Q: What does r2SCAN+rVV10 give for a Ru(10-10) contact to WSe<sub>2</sub> monolayer?
A: The unrelaxed interfacial cleavage energy is 1.32 J m-2, the monolayer–substrate separation is 2.32 Å, the WF of the contact is 4.83 eV and the sheet-induced vacuum level shift is -0.518 eV.

Q: What does r2SCAN+rVV10 give for a Mo(111) contact to Bi<sub>2</sub>Se<sub>3</sub> monolayer (remark: the sheet didn't stay whole)?
A: The unrelaxed interfacial cleavage energy is 4.55 J m-2, the monolayer–substrate separation is 1.49 Å, the WF of the contact is 4.02 eV and the sheet-induced vacuum level shift is 1.04 eV.